Computed values

With r²SCAN on HSE06 geometries, we obtain for niobium on the hafnium site in m-hafnium oxide (q = -1, S = 1, approximate C1 symmetry) a net spin on all the Hf atoms of 0.13 electrons, a net spin on all the Nb atoms of 1.43 electrons and a net spin on all the O atoms of 0.43 electrons.